Task: estimate the ωB97X-D3(BJ) result for gaseous AsF5⁺ (doublet, in loosely held pieces, cation of: arsenic pentafluoride).
Answer: minimum interatomic separation between As and F 1.633 angstrom

Task: estimate the ωB97X-D3(BJ) result for gaseous AsF2Cl⁻ (doublet, anion of: chlorodifluoroarsine).
Answer: minimum As–F distance between central atom and ligand 1.759 angstrom, longest As(center)–F(ligand) distance 1.859 angstrom, R_As–Cl 2.566 angstrom, smallest angle subtended at arsenic by its chlorine and fluorine neighbours 87 degrees, maximum Cl-As-F angle 176 degrees and F–As–F interatomic angle 88 degrees